Calculated properties

At the ωB97M-V//ωB97X-D3(BJ) level, the gas-phase formation of Nb(CH3O)Cl4 and HCl from NbCl5 and CH3OH by protonolysis (remark: this method missed its lab check on activation energies) shows a Δ‡H at 298 K (singlet PES, referenced to separated reactants) of -7.3 kJ mol⁻¹. At the r2SCAN-D4//ωB97X-D3(BJ) level, the gas-phase ligand exchange MoH2Cp2 + Al(CH3)3 → MoH(CH3)Cp2 + AlH(CH3)2 (remark: not checked against measurements) shows a Δ‡H at 298 K (singlet PES, referenced to separated reactants) of 132.2 kJ mol⁻¹. At the CCSD(T)//ωB97X-D3(BJ) level, the addition channel of the gas-phase MoO2Br2 + N2H4 reaction leading to MoO(NH2NH)(OH)Br2 (remark: not checked against measurements; its basis overbinds saddles with such heavy atoms, so the barrier is probably too low) shows a Δ‡H at 298 K (singlet PES, referenced to separated reactants) of 60.1 kJ mol⁻¹. According to ωB97M-V//PBE0-D3(BJ), the gas-phase reaction Hf(NEt2)4 + NH3 → Hf(NH2)(NEt2)3 + HNEt2 (remark: not checked against measurements; the barrier from the reactants' complex may be much higher) has a one-step enthalpic barrier at 298 K, measured from the isolated reactants of 15.4 kJ mol⁻¹, an apparent Gibbs free energy barrier of the single step at 298 K and 1 bar, relative to infinitely separated reactants of 66 kJ mol⁻¹, an apparent Gibbs free energy barrier of the single step at 500 K and 1 bar, relative to infinitely separated reactants of 99 kJ mol⁻¹ and an apparent Gibbs free energy barrier of the single step at 700 K and 1 bar, relative to infinitely separated reactants of 132 kJ mol⁻¹.